Simulation summary

r2SCAN meta-GGA run on CoPd5SiB [Pmc21], (011) surface finished: E_surf = 1.52 J/m2
r2SCAN meta-GGA run on BaSn3 [R-3m], no spin finished: heat of formation = -0.49 eV/atom [lab value: BaSn3 (P63/mmc): formation enthalpy = -46.5 kcal/mol, or -0.504 eV/atom (298 K)]
r2SCAN meta-GGA run on orthorhombic SrZnS2 [Pnma, #62] finished: atomic volume = 22.8 Å3/atom
r2SCAN meta-GGA run on Zr3TiB8 [P6/mmm] finished: compression modulus = 246 GPa
r2SCAN meta-GGA run on orthorhombic AlVBO4 [Imma, #74] finished: atomic volume = 8.1 Å3/atom
r2SCAN+U+rVV10 run on monoclinic Bi2FeO5 [P2_1, #4] finished: magnetic moment per atom = 0.00 μ_B/atom
r2SCAN meta-GGA run on HfTaN3 [Pnma], (001) surface finished: E_surf = 1.78 J/m2
r2SCAN meta-GGA run on rhombohedral Cu2C [R-3m, #166] finished: atomic volume = 11.7 Å3/atom
r2SCAN meta-GGA run on Hf3B [P-6m2] finished: atomic volume = 17.6 Å3/atom
r2SCAN+U run on LiBa4MnWTeO12 [P-3m1] finished: compression modulus = 93 GPa
r2SCAN, harmonic run on cubic magnesium selenide [P-43m, #215] finished: r2SCAN frequency of the lowest optical mode at Γ (negative values denote imaginary frequencies) = 80 cm-1, highest q = 0 phonon frequency from the analytic part of the r2SCAN dynamical matrix = 382 cm-1, r2SCAN minimum phonon frequency ω_min over cell-doubling modes (< 0 if imaginary) = 27 cm-1, largest-magnitude imaginary frequency in the r2SCAN phonon spectrum (shown as negative, 0 if none) = 0 cm-1, highest phonon frequency calculated with r2SCAN = 382 cm-1, mode-averaged phonon frequency ω_avg from the r2SCAN meta-GGA = 191 cm-1
r2SCAN meta-GGA run on SrF2 [P-62m] finished: magnetic moment per atom = 0.00 μ_B/atom